First-principles data

Crystal & Symmetry & Theory & Remark & Result & experiment \\
\hline
Cu2K2Cl7 & P-1, no. 2 & r²SCAN+rVV10 & - & E_f -1.25 eV atom⁻¹ & - \\
Ga2MgTeSe3 & P1, no. 1 & r²SCAN+rVV10 & - & E_f -0.83 eV atom⁻¹ & - \\
Ca3PtIn3Sn2 & P-62m & DFT (r2SCAN) & - & magnitude of the In quadrupole coupling constant 185 MHz; highest In NQR frequency 30.7 MHz; Vzz at the Sn nucleus -23.7 ×10²¹ V/m²; electric field gradient asymmetry η at the tin nucleus 0.00 & - \\
Ti3CNS & P-3m1, no. 164 & DFT (r2SCAN) & - & Vzz at the C nucleus 0.56 ×10²¹ V/m²; electric field gradient asymmetry η at the carbon nucleus 0.00; Vzz at the N nucleus -0.41 ×10²¹ V/m²; electric field gradient asymmetry η at the nitrogen nucleus 0.00; magnitude of the N quadrupole coupling constant 0.204 MHz; highest N NQR frequency 0.153 MHz & - \\
RhTi6P2 & P-62m, no. 189 & DFT (r2SCAN) & - & L* value 80; colour parameter a* 2; b* coordinate in CIELAB colour space 7; chroma C* 7 & - \\
perovskite CrDyO3 & - & hybrid DFT (HSE06) & 4f moments left out & magnitude of the largest Cr magnetic moment within atomic spheres 2.41 Bohr magnetons & ordered moment 2.76 μB (for Cr, 1.5 K) \\
MnV2Se4 & C2/m & r²SCAN shifted to the HSE06 gap & - & refractive index n (λ → ∞) 3.52; optical permittivity ε_opt 12.4; RI at 589 nm 3.51; optical birefringence (λ → ∞) 0.318; refractive-index anisotropy at 589 nm 1.031; optical absorption edge at 1 μm⁻¹ (direct transitions only) 1.25 eV & - \\
MoZn2MgN4 & I-42m, no. 121 & r²SCAN + SOC & - & magnitude of the valence-band spin splitting 0.00 meV; conduction band spin-splitting energy 0.00 meV & - \\
Zn3AgBa & Fmm2, no. 42 & DFT (r2SCAN) & - & plasma frequency 4.34 eV; root-mean-square Fermi velocity 5.69 ×10⁵ m/s; bulk resistivity × electron mean free path 17.1 ×10⁻¹⁶ Ω m²; min. plasma freq. 3.50 eV; maximum Drude plasma frequency 4.91 eV; figure of merit ρλ along the optimal transport axis 13.6 ×10⁻¹⁶ Ω m² & - \\
Mo5Ti2 & R-3m, no. 166 & DFT (r2SCAN) & - & width of the hyperbolic frequency range 0.00 eV; absorptive part ε2 of the interband dielectric function averaged from 800 to 2500 nm 59 & - \\
AlGaNi2Co2Fe2 & P-4m2, no. 115 & DFT (r2SCAN) & - & magnetization 1.33 T; Fermi-level spin polarization -38 % & - \\
Au4ScCa & P4/mmm, no. 123 & DFT (r2SCAN) & - & occupation n_3d per Sc atom 1.9; centre of gravity of the occupied Sc 3d states with respect to the Fermi energy -2.64 eV; occupation n_5d per Au atom 9.7; centre of gravity of the occupied Au 5d states with respect to the Fermi energy -4.55 eV & - \\
ZnBa2Ge2 & C2/m, no. 12 & DFT (r2SCAN) & - & occupation n_5p per Ba atom 6.0; centre of gravity of the occupied Ba 5p states with respect to the Fermi energy -14.10 eV; occupation n_3d per Zn atom 10; centre of gravity of the occupied Zn 3d states with respect to the Fermi energy -7.57 eV; occupation n_4s per Ge atom 1.7; centre of gravity of the occupied Ge 4s states with respect to the Fermi energy -8.21 eV & - \\
Yb2FeS4 & Fd-3m & DFT (r2SCAN) & - & density ρ 5.53 g/cm^3 & - \\
AgIn5Ga & C2/c & DFT (r2SCAN) & - & plasma frequency 6.07 eV; root-mean-square Fermi velocity 9.41 ×10⁵ m/s; bulk resistivity × electron mean free path 13.3 ×10⁻¹⁶ Ω m²; min. plasma freq. 5.85 eV; maximum Drude plasma frequency 6.42 eV; figure of merit ρλ along the optimal transport axis 12.2 ×10⁻¹⁶ Ω m² & - \\
Au3AgY2 & P4mm, no. 99 & DFT (r2SCAN) & - & Vzz at the Ag nucleus -1.83 ×10²¹ V/m²; electric field gradient asymmetry η at the silver nucleus 0.00 & - \\